First-principles data

| Compound | Space group | System | Functional | Remark | Result |
|---|---|---|---|---|---|
| hexagonal RuNbN$_{2}$ | P$\bar{6}$m2 | in the unit cell of TaNbN$_{2}$ | r2SCAN meta-GGA | - | electronic DOS in a window of about ±0.2 eV centered on the Fermi energy 0.949 states/eV per atom; mean Fermi velocity ⟨v$_{F}$⟩ 2.581 10⁵ m/s; direction-averaged Drude plasma frequency 4.324 eV; basal-plane Drude plasma energy ħω_p 3.927 eV; ħω_p,c 5.024 eV; product of resistivity and electron mean free path, averaged over directions 8.137 10⁻¹⁶ Ω m² |
| LaAuGe | P63mc | - | DFT (PBEsol) | doubtful | electronic DOS in a window of about ±0.2 eV centered on the Fermi energy 0.177 states/eV per atom |
| EuGe2-type calcium disilicide | - | - | vdW-DF-C09 | - | electronic DOS in a window of about ±0.2 eV centered on the Fermi energy 0.183 states/eV per atom; mean Fermi velocity ⟨v$_{F}$⟩ 6.457 10⁵ m/s; ΔE (vs. R$\bar{3}$m phase) 4.50 meV atom⁻¹ |
| ThCr2Si2-type BaPd2As2 | I4/mmm | - | TPSS | - | electronic DOS in a window of about ±0.2 eV centered on the Fermi energy 0.447 states/eV per atom |
| orthorhombic ordered Hf$_{0.25}$Zr$_{0.25}$Ti$_{0.5}$N | Cmmm | - | r2SCAN meta-GGA | - | electronic DOS in a window of about ±0.2 eV centered on the Fermi energy 0.410 states/eV per atom |
| trigonal CaZn$_{2}$Sb$_{2}$ | P$\bar{3}$m1 | - | AM05 | - | electronic DOS in a window of about ±0.2 eV centered on the Fermi energy 0.040 states/eV per atom |
| rhombohedral TaVWC$_{2}$ | R3m | - | DFT (PBE) | - | electronic DOS in a window of about ±0.2 eV centered on the Fermi energy 0.631 states/eV per atom |
| CsCl-type ruthenium monosilicide | - | - | DFT (PBEsol) | doubtful | electronic DOS in a window of about ±0.2 eV centered on the Fermi energy 0.127 states/eV per atom |
| InTe | Fm-3m | - | DFT (PBE) | - | electronic DOS in a window of about ±0.2 eV centered on the Fermi energy 0.462 states/eV per atom; mean Fermi velocity ⟨v$_{F}$⟩ 9.964 10⁵ m/s |
| Ga2Cu | P-3m1 | - | DFT (PBEsol) | - | electronic DOS in a window of about ±0.2 eV centered on the Fermi energy 0.263 states/eV per atom; mean Fermi velocity ⟨v$_{F}$⟩ 10.93 10⁵ m/s; VRH shear modulus G 33.49 GPa; polycrystalline Young's modulus (Hill) 89.69 GPa; C11 111.8 GPa; C12 76.01 GPa |
| D022 titanium trialuminide | - | under biaxial strain of +1.5% in the (001) plane, other dimensions fixed | DFT-LDA | - | electronic DOS in a window of about ±0.2 eV centered on the Fermi energy 0.461 states/eV per atom; mean Fermi velocity ⟨v$_{F}$⟩ 4.372 10⁵ m/s; E$_{strained}$ − E$_{unstrained}$ 6.294 meV atom⁻¹; mean in-plane stress σ$_{∥}$ (positive = tensile) 4.252 GPa |
| theta-tantalum nitride | - | - | DFT (PBE) | - | electronic DOS in a window of about ±0.2 eV centered on the Fermi energy 0.032 states/eV per atom |